Calculated properties

Formula & Case & Theory & Remark & Minimum Ti(molecule)–Co(surface) distance [angstrom] & Minimum N(molecule)–Co(surface) distance [angstrom] & Maximum adsorption-induced Ti–N bond stretching in the molecule [%] & Q$_{Bader}$(adsorbate) [e] \\
\hline
clean Co(0001) surface & tetrakis(dimethylamido)titanium adsorbed, 0.84 nm² surface unit cell & r2SCAN+rVV10 & crowded by its periodic images & 2.73 & 2.09 & 5 & -0.21 \\